We ran HSE06 ΔSCF on a Ga atom (bonded to 3 N at 1.85 to 1.87 Å; 0.0 Å from the defect's centre; 1.1 Å into the GaN from the interface at the Ga face (0001) of GaN) at a Ga dangling bond (backed by three N) (charge +1; 1.1 Å into the GaN from the interface at the Ga face (0001) of GaN) in a stack of SiO2/GaN stack with interfaces on the polar GaN faces (remark: atoms' shifts narrowly missed their lab check; one small model of the interface) and found that its defect-induced shift in the Ga 2p binding energy of the same atom is 1.96 eV.

When the (Ga_Zr + Al_Zr) complex in monoclinic ZrO2 (space group P2_1/c) (charge 0, atom: Ga with 5 O at 1.87 to 2.31 Å, part of the defect) is calculated with PBEsol ΔSCF on r2SCAN geometries (remark: such values missed their lab check, which had only other elements), the Ga 2p core-level shift with respect to Ga_Zr in the -1 charge state is 0.38 eV.

We ran HSE06 ΔSCF on a Ga atom (bonded to 6 O at 1.88 to 2.11 Å; bonded to the added O; 5.4 Å into the amorphous InGaZnO4 from the interface) at interstitial O (charge -2; 6.4 Å into the amorphous InGaZnO4 from the interface) in a stack of amorphous InGaZnO4 with an amorphous Al2O3 overlayer (remark: atoms' shifts narrowly missed their lab check; one small model of the interface; includes a wider rearrangement of the stack) and found that its defect-induced shift in the Ga 2p binding energy of the same atom is -0.81 eV.

When a Ga atom (bonded to 1 O at 1.81 Å and 3 As at 2.55 to 2.65 Å; bonded to the added O; 2.0 Å into the In0.5Ga0.5As from the interface) at an As dangling bond (backed by one Al, one Ga and one In) with O in place of the As (charge 0; 0.7 Å into the In0.5Ga0.5As from the interface) in a stack of Al2O3-covered, arsenic-terminated In0.5Ga0.5As(001) is calculated with PBEsol ΔSCF on HSE06 geometries (remark: atoms' shifts narrowly missed their lab check; one small model of the interface; the alloy is an ordered stand-in), the Ga 2p binding energy shift referenced to the average in the interior of defect-free In0.5Ga0.5As is 0.23 eV, the ΔE_init(Ga 2p) relative to the mean binding energy inside defect-free In0.5Ga0.5As is -0.11 eV and the Ga 2p final-state shift vs. the average peak position in the interior of the pristine In0.5Ga0.5As is 0.34 eV.

When a Ga atom (neighbours O at 1.88, 1.93, 1.97, 2.00, 2.02 and 2.22 Å; nearest metal Ga at 2.96 Å) in amorphous 5:1:3 indium-gallium-zinc oxide (quenched structure 6, no defects) is calculated with HSE06 ΔSCF on r2SCAN geometries (remark: not checked against measurements; a learned potential made the glass), the Ga 2p core-level shift (CLS) from the mean Ga binding energy in the pristine film is -0.18 eV.

We ran HSE06 ΔSCF on a Ga atom (bonded to 3 N at 1.86 to 1.87 Å; 2.4 Å from the defect's centre; 3.4 Å into the Al0.25Ga0.75N from the interface at the N face (000-1) of GaN) at an N vacancy (charge +3; 4.1 Å into the Al0.25Ga0.75N from the interface at the N face (000-1) of GaN) in a stack of pseudomorphic Al0.25Ga0.75N on GaN(0001) (remark: atoms' shifts narrowly missed their lab check; one small model of the interface; the alloy is an ordered stand-in) and found that its defect-induced shift in the Ga 2p binding energy of the same atom is 1.96 eV.

When a Ga atom (neighbours O at 1.83, 1.84 and 1.87 Å; H at 1.53 Å; nearest metal Ga at 3.01 Å; 1.53 Å from the defect) at interstitial H (charge -1; as H on metal; nearest metals Ga at 1.5 Å, Ga at 2.6 Å, Ga at 2.6 Å, Ga at 2.7 Å and Ga at 3.4 Å) in am-Ga2O3 is calculated with HSE06 ΔSCF on r2SCAN geometries (remark: not checked against measurements; a learned potential made the glass; usually not the lowest form at this charge; without the cell's charged background, about 0.2 eV higher per unit of positive charge), the Ga 2p core-level shift (CLS) from the mean Ga binding energy in the pristine film is -0.68 eV.

We ran LAK ΔSCF on r2SCAN geometries on a Ga atom (neighbours O at 1.82, 1.83 and 1.94 Å; H at 1.60 Å; nearest metal Zn at 2.79 Å; 1.6 Å from the defect) at an O vacancy holding two H (charge 0; as two H on metals; the missing O was bonded to 2 Ga and 2 Zn; nearest metals Ga at 2.2 Å, Ga at 2.4 Å, Zn at 2.5 Å, Zn at 2.6 Å and Ga at 3.6 Å) in amorphous Ga-Zn oxide (Ga:Zn = 2:1) (remark: not checked against measurements; a learned potential made the glass) and found that its Ga 2p core-level shift (CLS) from the mean Ga binding energy in the pristine film is -0.02 eV.

We ran r2SCAN ΔSCF on a Ga atom (neighbours O at 1.95, 1.97, 2.02, 2.04 and 2.10 Å; H at 1.66 Å; nearest metal Zn at 2.74 Å; 1.66 Å from the defect) at interstitial H (charge -1; as H on metal; nearest metals Ga at 1.7 Å, Zn at 1.8 Å, Ga at 2.8 Å, Ga at 3.0 Å and Ga at 3.1 Å) in amorphous In-Ga-Zn oxide (In:Ga:Zn = 1:4:1) (remark: not checked against measurements; a learned potential made the glass; usually not the lowest form at this charge; without the cell's charged background, about 0.2 eV higher per unit of positive charge) and found that its Ga 2p core-level shift (CLS) from the mean Ga binding energy in the pristine film is -0.56 eV.

We ran HSE06 ΔSCF on r2SCAN geometries on a Ga atom (with a share of the trapped electrons; neighbours O at 1.91, 1.96 and 2.01 Å; nearest metal In at 2.78 Å; 1.56 Å from the defect) at an O vacancy with one H 2.2 Å away (charge -1; as H on metal; the missing O was bonded to 3 In and 1 Ga; the metals nearest to the vacant site are Ga at 1.6 Å, In at 2.2 Å, In at 2.5 Å, In at 2.5 Å and Ga at 3.4 Å) in amorphous 2:1:2 indium-gallium-zinc oxide (remark: not checked against measurements; a learned potential made the glass; it may ionize in a larger cell; metals trap two of the electrons, and in HSE06 such forms are almost never as stable as charge +1; without the cell's charged background, about 0.2 eV higher per unit of positive charge) and found that its Ga 2p core-level shift (CLS) from the mean Ga binding energy in the pristine film is -0.47 eV.

We ran HSE06 ΔSCF on r2SCAN geometries on a Ga atom (neighbours O at 1.89, 1.94, 1.97 and 2.04 Å; H at 1.58 Å; nearest metal Ga at 2.96 Å; 1.58 Å from the defect) at interstitial H (charge -1; as H on metal; nearest metals Ga at 1.6 Å, Ga at 1.9 Å, Ga at 2.6 Å, Ga at 2.9 Å and Ga at 3.0 Å) in amorphous In-Ga oxide (In:Ga = 1:5) (remark: not checked against measurements; a learned potential made the glass; usually not the lowest form at this charge; without the cell's charged background, about 0.2 eV higher per unit of positive charge) and found that its Ga 2p core-level shift (CLS) from the mean Ga binding energy in the pristine film is 0.00 eV.

When the nearest metal to an H on metal at interstitial H (charge -1) in a-InGaZnO4 cooled at a rate of 3 × 10¹² K/s is calculated with r2SCAN ΔSCF (remark: not checked against measurements; a learned potential made the glass; without the cell's charged background, about 0.2 eV higher per unit of positive charge; some sites include a lasting rearrangement of the glass; most sites probably have a lower form), the Ga 2p binding energy minus its mean value in the defect-free film (averaged over 7 Ga sites) is -0.24 eV, the Ga 2p BE shift vs. the defect-free film's Ga mean (lowest of 7 Ga sites) is -0.42 eV, the ΔBE(Ga 2p) relative to the Ga mean in the defect-free film (max of 7 Ga sites) is -0.09 eV, the Zn 2p binding energy minus its mean value in the defect-free film (averaged over 16 Zn sites) is -0.02 eV, the Zn 2p BE shift vs. the defect-free film's Zn mean (lowest of 16 Zn sites) is -0.55 eV and the ΔBE(Zn 2p) relative to the Zn mean in the defect-free film (max of 16 Zn sites) is 0.35 eV.

We ran r2SCAN ΔSCF on a metal with a share of the trapped electrons at an O vacancy holding one H (charge -1; with two electrons trapped on metals) in amorphous In-Ga-Zn oxide (In:Ga:Zn = 10:1:1) (remark: not checked against measurements; a learned potential made the glass; without the cell's charged background, about 0.2 eV higher per unit of positive charge; most sites may ionize in a larger cell; some sites aren't minima in HSE06; some sites include a lasting rearrangement of the glass; most sites are probably less stable than at charge +1) and found that its Ga 2p binding energy minus its mean value in the defect-free film (averaged over 7 Ga sites) is -0.40 eV, its Ga 2p BE shift vs. the defect-free film's Ga mean (lowest of 7 Ga sites) is -0.67 eV, its ΔBE(Ga 2p) relative to the Ga mean in the defect-free film (max of 7 Ga sites) is 0.05 eV, its In 3d binding energy minus its mean value in the defect-free film (averaged over 33 In sites) is -0.32 eV, its In 3d BE shift vs. the defect-free film's In mean (lowest of 33 In sites) is -1.03 eV and its ΔBE(In 3d) relative to the In mean in the defect-free film (max of 33 In sites) is 0.08 eV.

We ran r2SCAN ΔSCF on a Ga atom (with a share of the trapped electrons; neighbours O at 1.90, 1.90, 2.08 and 2.12 Å; nearest metal Zn at 2.85 Å; 1.8 Å from the defect) at an O vacancy (charge 0; the missing O was bonded to 1 Ga and 3 Zn; nearest metals Zn at 1.6 Å, Zn at 1.7 Å, Ga at 1.8 Å, Zn at 2.3 Å and Zn at 3.5 Å) in amorphous Ga-Zn oxide (Ga:Zn = 1:2) (remark: not checked against measurements; a learned potential made the glass) and found that its Ga 2p core-level shift (CLS) from the mean Ga binding energy in the pristine film is 0.02 eV.

When a Ga atom (neighbours O at 1.82, 1.83 and 1.88 Å; H at 1.61 Å; nearest metal Zn at 2.91 Å; 1.61 Å from the defect) at an O vacancy holding two H (charge 0; as two H on metals; the missing O was bonded to 1 Ga and 3 Zn; nearest metals Ga at 1.6 Å, Zn at 2.1 Å, Zn at 2.2 Å, Zn at 2.7 Å and Zn at 3.4 Å) in amorphous 1:3:6 indium-gallium-zinc oxide is calculated with r2SCAN ΔSCF (remark: not checked against measurements; a learned potential made the glass), the Ga 2p core-level shift (CLS) from the mean Ga binding energy in the pristine film is 0.09 eV.

We ran r2SCAN ΔSCF on a Ga atom (with a share of the trapped electrons; neighbours O at 1.86, 1.98 and 1.99 Å; nearest metal Zn at 2.36 Å; 3.17 Å from the defect) at interstitial H (charge -1; as a hydroxyl; nearest metals Zn at 2.2 Å, Ga at 2.2 Å, In at 2.7 Å, Zn at 2.8 Å and Ga at 3.1 Å) in amorphous 1:2:1 indium-gallium-zinc oxide (remark: not checked against measurements; a learned potential made the glass; metals trap two of the electrons, and in HSE06 such forms are almost never as stable as charge +1; without the cell's charged background, about 0.2 eV higher per unit of positive charge) and found that its Ga 2p core-level shift (CLS) from the mean Ga binding energy in the pristine film is -0.61 eV.

We ran r2SCAN ΔSCF on HSE06 geometries on a Ga atom (bonded to 4 As at 2.46 Å; 7.8 Å into the GaAs from the interface) in a stack of fully strained AlAs on (001) GaAs (remark: atoms' shifts narrowly missed their lab check; one small model of the interface) and found that its E_B − ⟨E_B⟩ for Ga 2p (average taken inside the GaAs) is 0.00 eV.

We ran r2SCAN ΔSCF on a Ga atom (with a share of the trapped electrons; neighbours O at 1.85, 1.92 and 1.92 Å; nearest metal In at 2.57 Å; 5.11 Å from the defect) at an O vacancy holding one H (charge -1; as H on metal; the missing O was bonded to 1 In and 3 Ga; nearest metals Ga at 1.4 Å, Ga at 2.0 Å, Ga at 2.3 Å, In at 3.1 Å and Ga at 3.3 Å) in amorphous In-Ga oxide (In:Ga = 1:2) (remark: not checked against measurements; a learned potential made the glass; metals trap two of the electrons, and in HSE06 such forms are almost never as stable as charge +1; without the cell's charged background, about 0.2 eV higher per unit of positive charge) and found that its Ga 2p core-level shift (CLS) from the mean Ga binding energy in the pristine film is -0.64 eV.

When a Ga atom (bonded to 4 O at 1.81 to 1.96 Å; 2.9 Å from the defect's centre; 0.1 Å into the amorphous InGaZn4O7 from the interface) at an O vacancy with added F (charge +1; 0.3 Å into the amorphous Al2O3 from the interface) in a stack of amorphous Al2O3 on amorphous InGaZn4O7 is calculated with PBEsol ΔSCF on HSE06 geometries (remark: atoms' shifts narrowly missed their lab check; one small model of the interface), the Ga 2p core-level shift with respect to the mean binding energy in the interior of a-InGaZn4O7 without the defect is 1.33 eV, the initial-state contribution to the Ga 2p core-level shift relative to the mean line position inside defect-free amorphous InGaZn4O7 is 1.18 eV and the Ga 2p binding energy shift arising from final-state effects, relative to the average line inside the amorphous InGaZn4O7 in the absence of the defect is 0.15 eV.

When a Ga atom (neighbours O at 1.80, 1.85, 1.85 and 1.86 Å; nearest metal In at 2.98 Å; 3.42 Å from the defect) at an O vacancy (charge +2; the missing O was bonded to 2 Ga and 1 Zn; nearest metals Ga at 1.7 Å, Ga at 2.3 Å, Zn at 2.5 Å, Ga at 3.4 Å and Zn at 3.7 Å) in amorphous In-Ga-Zn oxide (In:Ga:Zn = 2:3:1) is calculated with LAK ΔSCF on r2SCAN geometries (remark: not checked against measurements; a learned potential made the glass; includes a lasting rearrangement of the glass; without the cell's charged background, about 0.2 eV higher per unit of positive charge), the Ga 2p core-level shift (CLS) from the mean Ga binding energy in the pristine film is -0.02 eV.

When a Ga atom (neighbours O at 1.86, 1.89 and 1.94 Å; H at 1.57 Å; nearest metal Ga at 2.78 Å; 1.57 Å from the defect) at an O vacancy holding one H (charge +1; as H on metal; the missing O was bonded to 2 Ga and 1 Zn; nearest metals Ga at 1.8 Å, Zn at 2.0 Å, Ga at 2.8 Å, Zn at 3.3 Å and Ga at 3.5 Å) in amorphous In-Ga-Zn oxide (In:Ga:Zn = 1:3:2) is calculated with LAK ΔSCF on r2SCAN geometries (remark: not checked against measurements; a learned potential made the glass; includes a lasting rearrangement of the glass; without the cell's charged background, about 0.2 eV higher per unit of positive charge), the Ga 2p core-level shift (CLS) from the mean Ga binding energy in the pristine film is 0.27 eV.

When a Ga atom (with a share of the trapped electrons; neighbours O at 1.86, 1.88 and 2.05 Å; nearest metal Zn at 2.41 Å; 2.38 Å from the defect) at an O vacancy holding one H (charge -1; as H on metal; the missing O was bonded to 2 Ga and 2 Zn; nearest metals Zn at 1.3 Å, Ga at 1.9 Å, Ga at 2.4 Å, Zn at 2.5 Å and Zn at 2.9 Å) in amorphous 1:1:4 indium-gallium-zinc oxide is calculated with LAK ΔSCF on r2SCAN geometries (remark: not checked against measurements; a learned potential made the glass; metals trap two of the electrons, and in HSE06 such forms are almost never as stable as charge +1; without the cell's charged background, about 0.2 eV higher per unit of positive charge), the Ga 2p core-level shift (CLS) from the mean Ga binding energy in the pristine film is -0.44 eV.

When a Ga atom (neighbours O at 1.85, 1.85 and 1.92 Å; H at 1.54 Å; nearest metal In at 3.04 Å; 1.54 Å from the defect) at interstitial H (charge -1; as H on metal; nearest metals Ga at 1.5 Å, Ga at 2.6 Å, Ga at 2.9 Å, In at 2.9 Å and Ga at 3.0 Å) in a-In-Ga-O (cation ratio In:Ga = 1:1) is calculated with LAK ΔSCF on r2SCAN geometries (remark: not checked against measurements; a learned potential made the glass; usually not the lowest form at this charge; includes a lasting rearrangement of the glass; without the cell's charged background, about 0.2 eV higher per unit of positive charge), the Ga 2p core-level shift (CLS) from the mean Ga binding energy in the pristine film is -0.46 eV.

When a Ga atom (bonded to 4 O at 1.92 to 2.09 Å and 1 Zn at 2.56 Å; 1.6 Å from the defect's centre; 5.4 Å into the amorphous InGa3Zn2O8 from the interface) at an O vacancy (charge 0; 6.5 Å into the amorphous InGa3Zn2O8 from the interface) in a stack of amorphous InGa3Zn2O8 with an amorphous Al2O3 overlayer is calculated with PBEsol ΔSCF on HSE06 geometries (remark: atoms' shifts narrowly missed their lab check; one small model of the interface), the defect-induced shift in the Ga 2p binding energy of the same atom is -0.37 eV, the contribution of initial-state effects to the gallium 2p XPS shift compared with the same atom without the defect is 0.30 eV and the core-hole screening contribution to the Ga 2p shift with respect to the same atom in the absence of the defect is -0.67 eV.

When a Ga atom (with a share of the trapped electrons; neighbours O at 1.85, 1.89 and 2.02 Å; nearest metal In at 2.63 Å; 1.53 Å from the defect) at an O vacancy (charge 0; the missing O was bonded to 1 In and 2 Ga; nearest metals Ga at 1.5 Å, In at 1.9 Å, Ga at 2.2 Å, Ga at 3.4 Å and Ga at 3.5 Å) in amorphous In-Ga-Zn oxide (In:Ga:Zn = 3:2:1) is calculated with r2SCAN ΔSCF (remark: not checked against measurements; a learned potential made the glass), the Ga 2p core-level shift (CLS) from the mean Ga binding energy in the pristine film is -0.59 eV.

We ran HSE06 ΔSCF on r2SCAN geometries on a Ga atom (with a share of the trapped electrons; neighbours O at 1.92, 1.95 and 2.04 Å; nearest metal Ga at 2.52 Å; 1.59 Å from the defect) at an O vacancy (charge 0; the missing O was bonded to 2 Ga and 1 Zn; nearest metals Ga at 1.2 Å, Ga at 1.6 Å, Zn at 2.5 Å, Ga at 3.1 Å and Ga at 3.3 Å) in a-Ga-Zn-O (cation ratio Ga:Zn = 5:1) (remark: not checked against measurements; a learned potential made the glass) and found that its Ga 2p core-level shift (CLS) from the mean Ga binding energy in the pristine film is -0.02 eV.

When a Ga atom (with a share of the trapped electrons; neighbours O at 1.87, 1.88 and 1.92 Å; nearest metal Zn at 2.39 Å; 3.56 Å from the defect) at an O vacancy holding one H (charge -1; as H on metal; the missing O was bonded to 1 In and 3 Zn; nearest metals Zn at 2.0 Å, Zn at 2.2 Å, In at 2.2 Å, Zn at 2.4 Å and Zn at 3.2 Å) in amorphous 2:1:3 indium-gallium-zinc oxide is calculated with HSE06 ΔSCF on r2SCAN geometries (remark: not checked against measurements; a learned potential made the glass; it may ionize in a larger cell; metals trap two of the electrons, and in HSE06 such forms are almost never as stable as charge +1; without the cell's charged background, about 0.2 eV higher per unit of positive charge), the Ga 2p core-level shift (CLS) from the mean Ga binding energy in the pristine film is -0.73 eV.

When the metal atom (of those within 4 Å) whose 1s level changes most at interstitial H (charge +1) in a-Ga-Zn-O (cation ratio Ga:Zn = 1:5) is calculated with HSE06 ΔSCF on r2SCAN geometries (remark: not checked against measurements; a learned potential made the glass; without the cell's charged background, about 0.2 eV higher per unit of positive charge; some sites include a lasting rearrangement of the glass), the Ga 2p binding energy minus its mean value in the defect-free film (averaged over 6 Ga sites) is 0.33 eV, the Ga 2p BE shift vs. the defect-free film's Ga mean (lowest of 6 Ga sites) is -0.19 eV, the ΔBE(Ga 2p) relative to the Ga mean in the defect-free film (max of 6 Ga sites) is 0.68 eV, the Zn 2p binding energy minus its mean value in the defect-free film (averaged over 22 Zn sites) is 0.19 eV, the Zn 2p BE shift vs. the defect-free film's Zn mean (lowest of 22 Zn sites) is -0.50 eV and the ΔBE(Zn 2p) relative to the Zn mean in the defect-free film (max of 22 Zn sites) is 0.93 eV.

When a Ga atom (bonded to 5 O at 1.87 to 2.04 Å; bonded to the added O; 3.0 Å into the amorphous InGaZnO4 from the interface) at interstitial O (charge -2; 1.8 Å into the amorphous InGaZnO4 from the interface) in a stack of amorphous InGaZnO4 with an amorphous SiO2 overlayer is calculated with PBEsol ΔSCF on HSE06 geometries (remark: atoms' shifts narrowly missed their lab check; one small model of the interface; includes a wider rearrangement of the stack), the defect-induced shift in the Ga 2p binding energy of the same atom is -0.88 eV, the contribution of initial-state effects to the gallium 2p XPS shift compared with the same atom without the defect is -0.96 eV and the core-hole screening contribution to the Ga 2p shift with respect to the same atom in the absence of the defect is 0.08 eV.

When the (H_i + N_P) complex in zinc-blende GaP (space group F-43m) (charge -1, atom: Ga with 1 H at 1.78 Å, 1 N at 2.08 Å and 3 P at 2.41 to 2.55 Å, 1.8 Å from the defect) is calculated with HSE06 ΔSCF on r2SCAN geometries (remark: such values missed their lab check, which had only other elements; one k-point can split like atoms by about 0.3 eV), the Ga 2p binding energy shift with respect to the pristine bulk is -0.38 eV.

We ran HSE06 ΔSCF on r2SCAN geometries on a Ga atom (with a share of the trapped electrons; neighbours O at 1.86, 1.91 and 1.91 Å; nearest metal Zn at 2.57 Å; 1.55 Å from the defect) at an O vacancy (charge 0; the missing O was bonded to 1 Ga and 2 Zn; nearest metals Ga at 1.5 Å, Zn at 1.6 Å, Zn at 1.7 Å, Zn at 3.5 Å and Zn at 3.6 Å) in a-Ga-Zn-O (cation ratio Ga:Zn = 1:1) (remark: not checked against measurements; a learned potential made the glass) and found that its Ga 2p core-level shift (CLS) from the mean Ga binding energy in the pristine film is -0.16 eV.

We ran HSE06 ΔSCF on r2SCAN geometries on a Ga atom (with a share of the trapped electrons; neighbours O at 1.84, 1.90 and 2.03 Å; nearest metal Zn at 2.56 Å; 1.59 Å from the defect) at an O vacancy (charge 0; the missing O was bonded to 2 In, 1 Ga and 1 Zn; nearest metals Ga at 1.6 Å, In at 1.9 Å, Zn at 2.3 Å, In at 2.7 Å and Ga at 3.0 Å) in amorphous 1:1:2 indium-gallium-zinc oxide (remark: not checked against measurements; a learned potential made the glass; includes a lasting rearrangement of the glass) and found that its Ga 2p core-level shift (CLS) from the mean Ga binding energy in the pristine film is -0.54 eV.